Relaxed structures from a DFT study of the recoil ejection of HfF from the surface of amorphous HfO2 with 6.7 OH per nm², then modified (OH replaced by F: 5.0 per nm²)

They can include metastable forms, forms that only their symmetry keeps from distorting, and reference structures, such as a clean host or a free molecule. Many lattices were held, and may come from another functional. Learned potentials proposed many of the starting structures, and made any amorphous part.

A slab (6 F, 8 H, 28 Hf and 57 O atoms), relaxed in r2SCAN with the first 49 atoms held:
99
Lattice="11.0452 0 0 -0.3012 10.8186 0 0 0 27" pbc="T T F"
H 3.936 6.808 2
O 4.147 7.473 2.655
H 0.503 1.544 3.021
H 2.618 3.776 3.006
O 1.034 0.885 3.479
O 1.971 3.436 3.627
H 6.892 8.544 3.691
O 1.544 9.102 3.869
O 9.528 8.735 4.066
Hf 3.057 7.979 4.209
H 4.377 10.627 4.22
O 2.018 6.307 4.3
O 4.565 9.685 4.311
O 6.901 8.257 4.61
Hf -0.088 9.996 4.559
O 10.165 4.413 4.75
Hf 2.333 1.742 4.914
O 4.261 1.958 4.916
Hf 1.026 4.792 4.981
H 6.879 6.044 4.958
O 9.872 0.572 5.287
O 6.962 5.309 5.578
O 7.571 2.533 5.751
Hf 8.725 8.243 5.782
O 1.72 0.124 5.932
Hf 5.617 9.168 6.042
O 1.548 3.061 6.13
Hf 8.717 4.309 6.109
O 3.958 7.954 6.117
Hf 5.618 2.347 6.356
O 9.403 6.454 6.389
O 10.53 9.066 6.431
O 5.564 0.263 6.567
Hf 8.797 1.012 6.78
O 7.66 9.826 6.836
O 0.983 5.385 6.872
O 5.046 4.194 6.951
O 6.887 7.56 6.973
O 9.74 2.813 7.215
Hf 6.206 5.764 7.69
O 1.466 8.172 7.661
Hf 0.733 10.249 7.7
Hf -0.152 6.857 7.828
Hf 0.517 3.438 7.92
O 7.726 4.499 7.956
O 4.279 2.079 8.061
O 6.846 1.814 8.203
Hf 3.387 7.977 8.179
O 5.192 9.052 8.168
O 10.047 0.171 8.221
O 1.036 1.486 8.363
O 4.203 6.125 8.369
O 2.832 10.212 8.543
Hf 5.168 0.317 8.627
O 10.32 5.039 8.63
O 9.336 8.11 8.721
Hf 7.326 8.742 8.746
Hf 4.121 3.963 8.897
O 2.146 4.021 9.13
O 6.682 6.939 9.401
Hf 7.566 3.058 9.533
O 6.646 10.524 9.465
O 5.96 4.485 9.739
O 0.468 9.853 9.804
Hf 10.854 1.039 10.014
O 0.295 6.941 9.967
O 8.93 1.676 10.136
O 0.023 3.141 10.215
O 2.851 8.104 10.154
O 4.467 0.238 10.6
Hf 10.243 5.16 10.613
Hf 2.332 10.249 10.612
Hf 9.884 8.525 10.694
O 3.919 2.916 10.75
O 7.884 8.942 10.775
O 8.395 4.326 10.927
O 6.63 1.959 10.955
Hf 7.105 5.897 11.011
Hf 7.934 0.176 11.12
O 1.683 1.256 11.08
Hf 1.937 3.419 11.103
O 3.188 5.404 11.247
O 8.999 6.692 11.247
O 9.641 10.534 11.386
Hf 1.881 6.932 11.47
O 0.775 5.074 11.794
Hf 4.966 1.667 11.976
F 0.082 7.93 12.258
F 2.183 9.15 12.263
O 5.853 5.993 12.471
O 6.592 0.256 12.712
F 2.722 3.542 13.045
F 5.281 3.349 13.141
Hf 4.187 5.146 13.06
F 3.886 0.693 13.26
O 2.847 6.763 13.308
H 6.055 10.401 13.361
H 2.754 7.276 14.118
F 4.264 5.289 14.969
